Simulation summary

We ran r2SCAN on As6Rh7Tb4(211) [Im-3m] and found that its E_surf is 1.41 J/m^2.
When Br4CdSn [C2/m] is calculated with r2SCAN+rVV10, the E_form is -0.90 eV/atom.
When dilute-limit P incorporation in orthorhombic Ge5Y3 is calculated with r2SCAN, the dissolution energy of phosphorus is -0.61 eV, the heat of solution of phosphorus at its solubility limit is 1.08 eV, the P solute misfit volume ΔV is -2.5 Å^3 and the excess of the dissolution enthalpy at saturation over its element-referenced value is 1.69 eV.
We ran PBEsol on GeO8Zr3 [I-42m] and found that its ρ_calc is 6.04 g/cm³ and its formation energy with respect to competing phases is 2 meV/atom.